{"compound": "the reaction Ru(dmbd)(CO)3* → Ru(dmbd)(CO)2* + CO* on Ru(0001) precovered with 10.1 H per nm²", "system": "1.59 nm² cell, dmbd: 2,3-dimethylbutadiene", "method": "r2SCAN+rVV10//rev-vdW-DF2", "remark": "the same calculation in rev-vdW-DF2 missed its lab check on clean surfaces' barriers; the search may have missed a lower arrangement of the layer", "activation barrier from the adsorbed reactant [eV]": 0.10, "energy of the transition state relative to the gas-phase reactant [eV]": -3.54, "energy of the transition state less that on the clean surface, both relative to the gas [eV]": 0.68}